crystal  symmetry  method  result
monoclinic SrTiO₃  #11  DFT-r2SCAN  mean Bader basin volume V_Bader of Sr 18.3 Å^3; mean Bader basin volume V_Bader of Ti 7.9 Å^3; mean Bader basin volume V_Bader of O 18.2 Å^3
hexagonal NbMnGe  #189  DFT-r2SCAN  mean Bader basin volume V_Bader of Nb 15.5 Å^3; mean Bader basin volume V_Bader of Mn 12.4 Å^3; mean Bader basin volume V_Bader of Ge 18.2 Å^3